Calculated properties

optB88-vdW//rev-vdW-DF2 predicts that the reaction Ru(cymene)* + O* → Ru* + cyclo[C(CH(CH3)2)CH(O)CHC(CH3)CHCH]* on Ru(0001) (cymene: p-cymene) (remark: the same calculation in rev-vdW-DF2 missed its lab check; the saddle is only one stage's, and another may be higher; DFT didn't follow the whole path) has a reaction barrier referenced to the separately adsorbed reactants of 2.19 eV.

rev-vdW-DF2 gives the reaction Mo(Cp)* + O* → Mo* + cyclo[CH(O)CHCHCHCH]* on Mo(110) (remark: this method missed its lab check; the saddle has no imaginary mode on a rigid slab; the saddle is only one stage's, and another may be higher; a lower path, on which other bonds change too, may exist; the barrier may be far too high, as the path may not begin at the reactant's lowest pose; DFT didn't follow the whole path) a reaction barrier referenced to the separately adsorbed reactants of 2.26 eV.

RPBE//rev-vdW-DF2 predicts that the surface step CCHCHCCHO* + O* → CCHCHCCO* + OH* on the (211) face of rhodium has a reaction barrier referenced to the separately adsorbed reactants of 1.69 eV.

optB88-vdW//rev-vdW-DF2 gives the reaction HF* + O* → OH* + F* on Ir(211) (remark: the same calculation in rev-vdW-DF2 missed its lab check) a reaction barrier referenced to the separately adsorbed reactants of 0.04 eV.

rev-vdW-DF2 predicts that the reaction AlH3* + CuCl* → AlH3Cl* + Cu* on Cu(111) (remark: this method missed its lab check; a lower path, on which other bonds change too, may exist; further bonds break past the saddle) has a reaction barrier referenced to the separately adsorbed reactants of 0.21 eV.

r2SCAN+rVV10//rev-vdW-DF2 gives the reaction Ti(N(CH3)2)* + H* → Ti* + HN(CH3)2* on Si-terminated C49-TiSi2(021) (axes a < c < b) (remark: the same calculation in rev-vdW-DF2 missed its lab check) a reaction barrier referenced to the separately adsorbed reactants of 2.14 eV.

RPBE//rev-vdW-DF2 gives the reaction MoCl* + H* → Mo* + HCl* on Si-terminated hexagonal MoSi2(10-11) (remark: the saddle is mainly another motion than the bond's breaking) a reaction barrier referenced to the separately adsorbed reactants of 2.23 eV.

r2SCAN+rVV10//rev-vdW-DF2 gives the reaction Ti(N(CH3)2)2Cl2* + H* → Ti(N(CH3)2)2Cl* + HCl* on Al-terminated Al3Ti(110) (remark: the same calculation in rev-vdW-DF2 missed its lab check) a reaction barrier referenced to the separately adsorbed reactants of 1.98 eV.

optB88-vdW//rev-vdW-DF2 gives the surface step NH₃* + F* → NH₂* + HF* on the (0001) face of cobalt (remark: the same calculation in rev-vdW-DF2 missed its lab check) a reaction barrier referenced to the separately adsorbed reactants of 0.87 eV.